According to LAK, F_O in orthorhombic Hf0.5Zr0.5O2 between TiN(111) electrodes with 5.6 extra O per nm² (in o-Hf0.5Zr0.5O2, 3.8 Å from the electrode surface plane at interface 1, 2 Hf + 1 Zr site coordination, areal density 6.3×10¹³ cm⁻²) (remark: one site in one model) has a defect-to-electrode electron transfer (Bader charge analysis) of 0.32 and a Bader charge of the F atom of -0.82 e.
At the LAK level, Ti-for-Zr substitution in a monoclinic ZrO2(010) stack with TiN(001) electrodes on both sides and 5.5 extra O per nm² (site in the monoclinic-phase ZrO2 film with 7 O bonds, 3.1 Å from the electrode's outermost plane at interface 1, 9.2×10¹³ cm⁻²) (remark: one site in one model) shows a defect-to-electrode electron transfer (Bader charge analysis) of -0.10 and a Bader charge of the Ti atom of 2.38 e.
According to HSE06 hybrid DFT, C_O in the Mo(110)/a-Al2O3/Mo(110) stack with 6.2 excess O per nm² (interface #1, 0.9 Å from the electrode's outermost atomic layer, first shell of 1 Al and 3 Mo, 8.9×10¹³/cm²) (remark: one site in one model; the defect moves or rebonds away from this site; includes another atom's leaving its site) has a defect-to-electrode electron transfer (Bader charge analysis) of -0.36 and a Bader charge of the C atom of -1.82 e.
At the r2SCAN meta-GGA level, interstitial nitrogen in an amorphous HfO2 stack between TiN(001) electrodes (2.2 Å from the outermost atomic plane of the electrode at interface 1, 8.6×10¹³ cm⁻²) (remark: one site in one model; the defect moves or rebonds away from this site) shows a defect-to-electrode electron transfer (Bader charge analysis) of -1.29, a shortest bond length of the N atom, to Hf of 2.09 Å and a Bader charge of the N atom of -1.74 e.